Simulation summary

- InGaZnO<sub>4</sub> (P2/m), substitutional magnesium on the zinc site neighboring an interstitial fluorine atom (Mg<sub>Zn</sub>–F<sub>i</sub>), Ga and Zn ordered in rows, charge 0, spin 1/2, about C1 symmetry, nucleus: In with 6 O at 2.16 to 2.23 Å, 5.09 Å from the atom with the most spin: HSE06 (remark: a lower, rearranged state exists; the isotropic part lacks core polarization) ¹¹⁵In hyperfine A-tensor eigenvalue with the smallest absolute value -6.32 MHz, principal ¹¹⁵In hyperfine coupling constant of intermediate magnitude -6.54 MHz, largest-magnitude principal component of the indium-115 hyperfine interaction -6.85 MHz
- bixbyite In2O3 (Ia-3), interstitial F, charge 0, spin 1/2, about C1 symmetry, nucleus: In with 6 O at 2.11 to 2.24 Å, 4.64 Å from the atom with the most spin: HSE06 (remark: the isotropic part lacks core polarization) ¹¹⁵In hyperfine A-tensor eigenvalue with the smallest absolute value -18.0 MHz, principal ¹¹⁵In hyperfine coupling constant of intermediate magnitude -21.6 MHz, largest-magnitude principal component of the indium-115 hyperfine interaction -21.7 MHz